When Pb4I3Br5 (P3m1) is calculated with r²SCAN+rVV10 shifted to the HSE06 gap, the refractive index at 589 nm (across c) is 2.47 and the refractive index at 589 nm (along c) is 2.38. We ran r²SCAN+U+rVV10 on SnV3Cl8 (R-3m) and found that its volume is 23.9 Å³/atom. We ran r2SCAN meta-GGA on La2FeAuC (P4/mmm) and found that its nearest neighbours (Fe–C) is 1.89 Å, its nearest neighbours (La–C) is 2.68 Å and its nearest neighbours (La–Au) is 3.28 Å. When Pd3BBi (Pm-3m) is calculated with r2SCAN meta-GGA, the electrons per atom (filled shells, Pd 4d) is 9.2, the band centre from the Fermi level (filled shells, Pd 4d) is -3.08 eV, the electrons per atom (filled shells, B 2p) is 2.4, the band centre from the Fermi level (filled shells, B 2p) is -4.15 eV, the electrons per atom (filled shells, Bi 6s) is 1.9 and the band centre from the Fermi level (filled shells, Bi 6s) is -10.32 eV.